Calculated properties

Si3Ge (P-4m2) with Te on 1.04% of the Si sites (3.8×10²⁰ cm⁻³), ordered alloy, periodic array of neutral dopants, site beside 2 Si and 2 Ge, at the undoped r2SCAN lattice, site symmetry mm2, no spin-orbit coupling
functional: TASK on r²SCAN geometries
remark: the same calculation in HSE06 missed its lab check; another form is close in energy, and other methods may prefer it
optical effective mass of the undoped host in the rigid-band approximation at the same electron concentration: 0.433 m_0
unscreened ħω_p (undoped host, rigid bands, same electron concentration): 1.55 eV

Si3Ge (P-4m2) with Bi on 0.521% of the Si sites (1.9×10²⁰ cm⁻³), ordered alloy, periodic array of neutral dopants, site beside 2 Si and 2 Ge, at the undoped r2SCAN lattice, site symmetry mm2, no spin-orbit coupling
functional: LAK on r²SCAN geometries
remark: the same calculation in HSE06 missed its lab check; another form is close in energy, and other methods may prefer it; the sampled k-points may miss some valleys
optical mass of the pristine host at the same free-electron density with compensating jellium: 0.444 m_0
unscreened plasma frequency of the undoped host with the same number of electrons in a jellium background: 0.765 eV

F-43m phase of GaP with Be-for-Ga substitution at 6.25% of the Ga positions (doping level 1.5×10²¹ cm⁻³), periodic array of neutral dopants, at the undoped r2SCAN lattice, no spin-orbit coupling
functional: TASK on r²SCAN geometries
remark: the same calculation in HSE06 missed its lab check
optical mass m_opt of the pristine host in the rigid-band approximation (RBA) at equivalent hole doping: 0.461 m_0
unscreened free-carrier plasma energy from rigid emptying of the undoped host's valence bands to the same hole concentration: 2.15 eV

cubic SrTiO3 (Pm-3m) with Y on 6.25% of the Sr sites (1.0×10²¹ cm⁻³), periodic array of neutral dopants, at the undoped r2SCAN lattice, no spin-orbit coupling
functional: r2SCAN
remark: the same calculation in HSE06 missed its lab check; forms that distort the whole host were lower
optical effective mass of the undoped host in the rigid-band approximation at the same electron concentration: 0.737 m_0
unscreened ħω_p (undoped host, rigid bands, same electron concentration): 1.40 eV

SiGe (F-43m) with Cd on 6.25% of the Si sites (1.5×10²¹ cm⁻³), ordered alloy, periodic array of neutral dopants, at the undoped r2SCAN lattice, no spin-orbit coupling
functional: HSE06 on r²SCAN geometries
remark: this method missed its lab check
optical mass m_opt of the pristine host in the rigid-band approximation (RBA) at equivalent hole doping: 0.388 m_0
unscreened free-carrier plasma energy from rigid emptying of the undoped host's valence bands to the same hole concentration: 3.23 eV

F-43m phase of SiGe with Zn-for-Si substitution at 6.25% of the Si positions (doping level 1.5×10²¹ cm⁻³), ordered alloy, periodic array of neutral dopants, at the undoped r2SCAN lattice, no spin-orbit coupling
functional: r2SCAN
remark: the same calculation in HSE06 missed its lab check
optical mass m_opt of the pristine host in the rigid-band approximation (RBA) at equivalent hole doping: 0.390 m_0
unscreened free-carrier plasma energy from rigid emptying of the undoped host's valence bands to the same hole concentration: 3.22 eV

P-4m2 phase of Si3Ge with thallium substituted for 1.04% of its silicon atoms (3.8×10²⁰ dopants per cm³), ordered alloy, periodic array of neutral dopants, site beside 2 Si and 2 Ge, at the undoped r2SCAN lattice, site symmetry mm2, no spin-orbit coupling
functional: r2SCAN
remark: the same calculation in HSE06 missed its lab check; another form is close in energy, and other methods may prefer it
optical mass m_opt of the pristine host in the rigid-band approximation (RBA) at equivalent hole doping: 0.324 m_0
unscreened free-carrier plasma energy from rigid emptying of the undoped host's valence bands to the same hole concentration: 1.27 eV

HfS2 in space group P-3m1 doped to 1.7×10²¹ cm⁻³ with Br on the S sublattice (5.56% of sites), bulk layered crystal, periodic array of neutral dopants, at the undoped r2SCAN+rVV10 lattice, no spin-orbit coupling
functional: r²SCAN on r²SCAN+rVV10 geometries
remark: the same calculation in HSE06 missed its lab check
optical effective mass of the undoped host in the rigid-band approximation at the same electron concentration: 0.721 m_0
unscreened ħω_p (undoped host, rigid bands, same electron concentration): 1.78 eV

InAlP2 (P-4m2) with Cd on 12.5% of the In sites (1.4×10²¹ cm⁻³), ordered alloy, periodic array of neutral dopants, at the undoped r2SCAN lattice, no spin-orbit coupling
functional: TASK on r²SCAN geometries
remark: the same calculation in HSE06 missed its lab check
Drude effective mass of the pure host with as many valence-band holes on a homogeneous negative background: 0.684 m_0
unscreened plasma energy of the undoped host at the same hole concentration with a jellium background: 1.66 eV

2H-MoSe2 (P63/mmc) with a substitutional P_Se density of 3.2×10²⁰ cm⁻³ (1% of the Se sublattice), bulk layered crystal, periodic array of neutral dopants, at the undoped r2SCAN+rVV10 lattice, no spin-orbit coupling
functional: TASK on r²SCAN+rVV10 geometries
remark: the same calculation in HSE06 missed its lab check
optical mass m_opt of the pristine host in the rigid-band approximation (RBA) at equivalent hole doping: 0.909 m_0
unscreened free-carrier plasma energy from rigid emptying of the undoped host's valence bands to the same hole concentration: 0.700 eV

Si-doped BP (F-43m, 6.7×10²⁰ cm⁻³, 1.56% of B sites substituted), periodic array of neutral dopants, at the undoped r2SCAN lattice, no spin-orbit coupling
functional: HSE06 on r²SCAN geometries
remark: this method missed its lab check
optical effective mass of the undoped host in the rigid-band approximation at the same electron concentration: 0.371 m_0
unscreened ħω_p (undoped host, rigid bands, same electron concentration): 1.58 eV

α-Ga2O3 (R-3c) with Si on 1.56% of the Ga sites (6.5×10²⁰ cm⁻³), periodic array of neutral dopants, at the undoped r2SCAN lattice, no spin-orbit coupling
functional: LAK on r²SCAN geometries
remark: the same calculation in HSE06 missed its lab check
optical effective mass of the undoped host in the rigid-band approximation at the same electron concentration: 0.377 m_0
unscreened ħω_p (undoped host, rigid bands, same electron concentration): 1.54 eV

2H-MoTe2 (P63/mmc) with a substitutional Sb_Te density of 2.6×10²⁰ cm⁻³ (1% of the Te sublattice), bulk layered crystal, periodic array of neutral dopants, at the undoped r2SCAN+rVV10 lattice, no spin-orbit coupling
functional: r²SCAN on r²SCAN+rVV10 geometries
remark: the same calculation in HSE06 missed its lab check
optical mass m_opt of the pristine host in the rigid-band approximation (RBA) at equivalent hole doping: 1.30 m_0
unscreened free-carrier plasma energy from rigid emptying of the undoped host's valence bands to the same hole concentration: 0.524 eV

InAlP2 (P-4m2) with 6.25% Si substitution for P (1.4×10²¹ cm⁻³), ordered alloy, periodic array of neutral dopants, at the undoped r2SCAN lattice, no spin-orbit coupling
functional: r2SCAN
remark: the same calculation in HSE06 missed its lab check
optical mass m_opt of the pristine host in the rigid-band approximation (RBA) at equivalent hole doping: 0.694 m_0
unscreened free-carrier plasma energy from rigid emptying of the undoped host's valence bands to the same hole concentration: 1.64 eV

germanium-doped c-BN (F-43m) (Ge on 6.25% of B sites, 5.3×10²¹ Ge atoms per cm³), periodic array of neutral dopants, at the undoped r2SCAN lattice, no spin-orbit coupling
functional: HSE06 on r²SCAN geometries
remark: this method missed its lab check
optical effective mass of the undoped host in the rigid-band approximation at the same electron concentration: 0.468 m_0
unscreened ħω_p (undoped host, rigid bands, same electron concentration): 3.96 eV

Be-doped BAs (F-43m, 5.7×10²⁰ cm⁻³, 1.56% of B sites substituted), periodic array of neutral dopants, at the undoped r2SCAN lattice, no spin-orbit coupling
functional: TASK on r²SCAN geometries
remark: the same calculation in HSE06 missed its lab check
optical mass m_opt of the pristine host in the rigid-band approximation (RBA) at equivalent hole doping: 0.292 m_0
unscreened free-carrier plasma energy from rigid emptying of the undoped host's valence bands to the same hole concentration: 1.64 eV

Mg-doped GaP (F-43m, 3.9×10²⁰ cm⁻³, 1.56% of Ga sites substituted), periodic array of neutral dopants, at the undoped r2SCAN lattice, no spin-orbit coupling
functional: r2SCAN
remark: the same calculation in HSE06 missed its lab check
optical mass m_opt of the pristine host in the rigid-band approximation (RBA) at equivalent hole doping: 0.440 m_0
unscreened free-carrier plasma energy from rigid emptying of the undoped host's valence bands to the same hole concentration: 1.10 eV

F-43m phase of BP with Te-for-P substitution at 6.25% of the P positions (doping level 2.7×10²¹ cm⁻³), periodic array of neutral dopants, at the undoped r2SCAN lattice, no spin-orbit coupling
functional: HSE06 on r²SCAN geometries
remark: this method missed its lab check
optical effective mass of the undoped host in the rigid-band approximation at the same electron concentration: 0.433 m_0
unscreened ħω_p (undoped host, rigid bands, same electron concentration): 2.92 eV